Simulation summary

Q: What does rev-vdW-DF2 give for In2CuGeO5 [P3m1]?
A: The ΔH<sub>f</sub> is -1.14 eV/atom.

Task: estimate the r²SCAN result for rhombohedral ZnNaSeH [#166].
Answer: ΔH<sub>f</sub> -0.71 eV/atom

Task: estimate the r²SCAN result for orthorhombic PdTaHf<sub>2</sub>Si<sub>4</sub> [#25].
Answer: ΔH<sub>f</sub> -0.33 eV/atom

Q: What does SCAN give for Y2Pt4PbGa [P-3m1] (remark: doubtful: it includes the strain energy of another functional's geometry)?
A: The ΔH<sub>f</sub> is -1.07 eV/atom.

Q: What does GGA-PBEsol give for tetragonal In<sub>2</sub>Cu<sub>4</sub>TiSc [#107]?
A: The ΔH<sub>f</sub> is -0.12 eV/atom.

Q: What does rVV10 give for monoclinic V<sub>2</sub>FeTeS<sub>5</sub> [#8]?
A: The ΔH<sub>f</sub> is -0.62 eV/atom.

Task: estimate the LDA result for triclinic C<sub>18</sub>H<sub>12</sub>N<sub>2</sub>S<sub>2</sub> [#2] (remark: doubtful: it includes the strain energy of another functional's geometry).
Answer: ΔH<sub>f</sub> -0.04 eV/atom

Task: estimate the r²SCAN result for orthorhombic AlPd<sub>5</sub> [#59].
Answer: ΔH<sub>f</sub> -0.44 eV/atom